Computed values

normal spinel MgAl2O4, Rh atom occupying a Mg lattice site | DFT-r2SCAN | Bader charge on Rh for defect charge state q = +3 1.71 e | Bader charge on Rh for defect charge state q = +2 1.54 e | Bader charge on Rh for defect charge state q = +1 1.34 e | Bader charge on Rh for defect charge state q = 0 1.08 e | Bader charge on Rh for defect charge state q = -1 0.57 e | Bader charge on Rh for defect charge state q = -3 -0.78 e